1. layered Ruddlesden-Popper perovskite Ca4Zr3O10, fully relaxed, space group P21/c, axes of the ideal Ruddlesden-Popper cell with a ≤ b: LDA (remark: the same calculation in PBEsol on the r2SCAN+rVV10 structure missed its lab check; the Ruddlesden-Popper cell can't hold tilts that may lower it) clamped-ion permittivity ε∞,a 4.48, ε∞ (E ∥ b) 4.48, c-axis electronic dielectric constant 4.38
2. a-Al2O3 (7.2 OH/nm²), reaction C2H3O2* + H2O → AcOH + OH* at a full inhibitor layer of acetic acid (bound by AcOH + OH* → C2H3O2* + H2O; 5.4 per nm²), simulation cell cross-section 1.11 nm²: r2SCAN+rVV10 (remark: one patch of a glass that a learned potential made; the slab has a lower form) final-state (FS) bond length of the new O–Al bond 1.74 Å
3. adlayer of atomic Si on Si-terminated ZrSi2(021) (axes c < a < b), cell cross-section 0.92 nm^2: optB88-vdW//rev-vdW-DF2 (remark: not checked against measurements) average formation energy per adsorbate at a coverage of 1.1 nm⁻², relative to gas-phase SiH4 and H2 -0.34 eV, average formation energy per adsorbate at a coverage of 6.6 nm⁻², relative to gas-phase SiH4 and H2 -0.31 eV, average formation energy per adsorbate at a coverage of 10.9 nm⁻², relative to gas-phase SiH4 and H2 -0.14 eV, average formation energy per adsorbate at a coverage of 15.3 nm⁻², relative to gas-phase SiH4 and H2 -0.08 eV, average formation energy per adsorbate at a coverage of 16.4 nm⁻², relative to gas-phase SiH4 and H2 -0.08 eV, average formation energy per adsorbate at a coverage of 17.5 nm⁻², relative to gas-phase SiH4 and H2 0.06 eV
4. CCCC on Ir(211): rev-vdW-DF2 d(C_ads–Ir_surf), shortest 2.01 Å, longest C–C bond in the adsorbed species 1.49 Å
5. α-quartz SiO2(0001) with 9.7 × 10¹⁴ F atoms/cm², etch step (*O)2SiF2 + COF2(g) → (*O)SiF3 + *OCOF (COF2 breaking the Si-O back bond), supercell cross-section 1.44 nm²: r2SCAN+rVV10 (remark: charges from the smooth valence density) summed Bader partial charge of the atoms supplied by the gas (after reaction, before product desorption) -0.28 e
6. aqueous cleavage of the Si-O bond of Si(CH3)3-OSi(OH)3 (a cluster model of a silylated oxide or low-k film) by F⁻ with NH4⁺, 3 additional explicit water molecules, 1 M preassociated etchant, associative pathway: ωB97M-V/SMD//B3LYP-D4 (remark: this method missed its lab check) contribution of the gas-phase electronic energy to Δ‡G at T = 25 °C -9.0 kJ/mol, solvation part of ΔG_act (continuum model, T = 25 °C) 22.1 kJ/mol, ΔZPE‡ at 25 °C 12.5 kJ/mol, ΔH_therm contribution to ΔG‡(25 °C) -3.1 kJ/mol, contribution of the entropy of activation to ΔG‡ at 25 °C (−TΔS‡) 63.3 kJ/mol
7. single Ni adatom at a type-A step edge (square microfacet) of Ru(0001): transition-state theory on r2SCAN+rVV10 with PBEsol's prefactor (remark: this method missed its lab check on barriers; the program warned about an electronic state; the slab's magnetism may be an artefact) jump rate per path over the step edge to the lower terrace at 25 °C 74 s⁻¹, jump rate per path over the step edge to the lower terrace at 100 °C 10000 s⁻¹, jump rate per path over the step edge to the lower terrace at 250 °C 2.7e+06 s⁻¹, jump rate per path over the step edge to the lower terrace at 400 °C 6e+07 s⁻¹
8. gaseous PtBr3⁺, singlet, cation of: platinum tribromide: ωB97X-D3(BJ) ZPE 0.065 eV
9. TiN(111) with a full monolayer of O at the next-layer N lattice sites and 1/3 ML H bonded to O, reaction O-[C5H13O2Si]* + MoO2Cl2 → O-MoO2Cl* + [C5H13O2Si]Cl at a full inhibitor layer of trimethoxy(propyl)silane (bound by Si(nPr)(OMe)3 + H* → SiC5H13O2* + CH4O; 1.8 per nm²), simulation cell cross-section 1.62 nm²: optB88-vdW//r2SCAN+rVV10 (remark: not checked against measurements; a surface atom is drawn up, over an unknown barrier; from a constrained structure, not a true saddle; other bonds change too) transition-state energy relative to the separated reactants 0.19 eV
10. short-circuited Al(001)/KNbO3(001)/Al(001) capacitor with a tetragonal P4mm film, 17 cation planes thick, ending in KO, fcc Al strained to fit the film, abrupt single-domain model: r2SCAN+rVV10 (remark: not checked against measurements; an electrode reconstructed; carriers spilled into the film in r2SCAN+rVV10, so barriers and fields reflect a pinned band edge, not the interface) thickness-direction zero-field polarization of the structure midway through the film 20.4 μC/cm²
11. the reaction CH3N* → CH3* + N* on W(110): r2SCAN+rVV10//rev-vdW-DF2 (remark: not checked against measurements) energy change of the surface reaction, each species adsorbed on its own -0.75 eV
12. wurtzite CoO(0001) with 5.7 bridging OH per nm² (a model of cobalt's native oxide), reaction C2H3O2* + H2 → AcOH + H* at a full inhibitor layer of acetic acid (bound by AcOH + OH* → C2H3O2* + H2O; 5.7 per nm²), 1.40 nm² cell: rev-vdW-DF2//r2SCAN+rVV10 (remark: r2SCAN+rVV10 missed its lab check on layers' densities and losses; a higher saddle may lie on the way; the saddle may be that of another motion; the top comes before the co-reactant splits; this method nearly closes the oxide's gap) energy barrier with respect to the adsorbed state 0.89 eV, transition-state energy relative to the separated reactants 0.81 eV